Calculations on SbS (space group Cm, #8) with r²SCAN+D3(BJ) (remark: doubtful) yield an electronic density of states near the Fermi level (within about 0.4 eV) of 0.117 states/eV per atom.
With DFT-LDA, we obtain for a Nb_Ta center in Ta2Ti3C4 (space group C2/m, #12) (site fraction 1/6) an electronic density of states near the Fermi level (within about 0.4 eV) of 0.343 states/eV per atom.
With r2SCAN meta-GGA, we obtain for Bi substituting for Pt in Pt2Al3 (space group P-3m1) (1 in 12) an electronic density of states near the Fermi level (within about 0.4 eV) of 0.224 states/eV per atom.
Calculations on C15b Ni4LaMg with r2SCAN meta-GGA yield an electronic density of states near the Fermi level (within about 0.4 eV) of 0.817 states/eV per atom.
With HSE06 hybrid DFT, we obtain for Al4ZnNi2Hf (space group I4/mmm, #139) an electronic density of states near the Fermi level (within about 0.4 eV) of 0.290 states/eV per atom.
Calculations on a Pd_Ge center in A15 Mo3Ge (site fraction 1/8) with HSE06 hybrid DFT yield an electronic density of states near the Fermi level (within about 0.4 eV) of 0.398 states/eV per atom.
Calculations on Fe3Si (space group Fm-3m) with AM05 yield an electronic density of states near the Fermi level (within about 0.4 eV) of 0.884 states/eV per atom, a spin polarisation near the Fermi level of -0.45 % and a maximum local spin moment of 2.536 μB. In experiments on it, the ordered moment is 2.2 μB (D0_3 (AlFe3 type), for Fe, 0 K, C site).
Calculations on Mo2TaZrS8 (space group P-6m2, #187) with r²SCAN+D3(BJ) yield an electronic density of states near the Fermi level (within about 0.4 eV) of 0.286 states/eV per atom.
Calculations on a neutral Ge vacancy (10-fold site) in ZrNi3Ge2Si2 (space group Pm) (32-atom cell) with HSE06 hybrid DFT yield an electronic density of states near the Fermi level (within about 0.4 eV) of 0.284 states/eV per atom.
With rev-vdW-DF2, we obtain for SnTaS2Se2 (space group P-3m1, #164) an electronic density of states near the Fermi level (within about 0.4 eV) of 0.314 states/eV per atom.
With BLYP, we obtain for Ga2Co2Sr (space group I4/mmm, #139) an electronic density of states near the Fermi level (within about 0.4 eV) of 0.622 states/eV per atom.
Calculations on Nb substituting for Ti (site 3 of 4) in HfTi4C2N3 (space group R3m) (1 in 16) with HSE06 hybrid DFT yield an electronic density of states near the Fermi level (within about 0.4 eV) of 0.270 states/eV per atom.
With r2SCAN meta-GGA, we obtain for a neutral Y interstitial in La3Y2Sn3 (space group P63/mcm) (32-atom cell) an electronic density of states near the Fermi level (within about 0.4 eV) of 0.869 states/eV per atom.
Calculations on a Va_Nb[0] center (site 1 of 5) in SnVNb14 (space group P4/mmm, #123) (32-site supercell) with optB88-vdW yield an electronic density of states near the Fermi level (within about 0.4 eV) of 1.174 states/eV per atom.
Calculations on a Va_Ir[0] center (site 3 of 3) in Ir5Ti (space group Cmmm, #65) (36-site supercell) with r2SCAN meta-GGA yield an electronic density of states near the Fermi level (within about 0.4 eV) of 0.787 states/eV per atom.
Calculations on a neutral Ge vacancy (site 4 of 4) in La2FeGe4 (space group Amm2) (35-atom cell) with r2SCAN meta-GGA yield an electronic density of states near the Fermi level (within about 0.4 eV) of 0.481 states/eV per atom, a spin polarisation near the Fermi level of -15.70 %, a total spin moment m_s of the cell of 13.4 μB and a maximum local spin moment of 2.660 μB.